[AFQMC on cohesion (against r²SCAN+rVV10)] Ruddlesden-Popper Sr2ZrO4: AFQMC correction to the cohesive energy = -0.18 eV/atom
[r²SCAN] orthorhombic K2SrCdSb2 (space group Pmc2_1): shear modulus = 15 GPa, Young's modulus (Y) = 38 GPa
[r²SCAN+rVV10] (112) tetragonal LaNiAs2 surface (space group P4/nmm), non-spin-polarized: work function = 3.57 eV
[r²SCAN+DMFT at 600 K with a fixed double counting, paramagnetic] hexagonal Co5Al (space group P-62m): DMFT bandgap Eg in the PM phase = 0.0 eV, largest dynamically screened local magnetic moment along a single axis in the paramagnetic phase (DMFT) = 0.52 μ_B
[diffusion Monte Carlo on cohesion (with LDA's fixed nodes, against r²SCAN)] monoclinic Sr2Mg2P3 (space group C2/m): cohesive energy correction ΔE_coh from diffusion quantum Monte Carlo = -0.07 eV/atom
[HSE06 under pressure (with r²SCAN's cells and pressures)] cubic CsVN2 (space group Fd-3m): dE_g/d ln V of the lowest direct gap (HSE06) = -2.22 eV
[HSE] orthorhombic CrCl2F (space group Immm): calculated smallest direct band-gap energy Eg,dir = 4.04 eV
[AFQMC on cohesion (with the RPA's size correction)] BiCuOSe (space group P4/nmm): cohesive energy from auxiliary-field quantum Monte Carlo = 3.585 eV/atom, fraction of the cohesive energy due to electron correlation = 65 %